Simulation summary

We ran PBEsol on the (110) surface plane of orthorhombic HfO₂ [No. 29] (thickness t = 10.9 Å) and found that its surface energy is 1.64 J/m2.
When C substituting for N (next to 1 Hf, 4 Ti and 1 Zr) in HfZrTi3N5 [I4mm] (10% C) is calculated with HSE06, the density of states within about 0.4 eV of the Fermi level is 0.309 states/eV per atom.
When the (112̄0) surface plane of rhombohedral C₄V₃Zr [No. 166] (thickness t = 6.0 Å) is calculated with HSE06, the calculated band gap is 0.00 eV.
When tetragonal LaOPZn [No. 129] is calculated with LDA, the calculated smallest direct gap is 0.509 eV. In experiments on it, the band gap is 1.5 eV (approximate).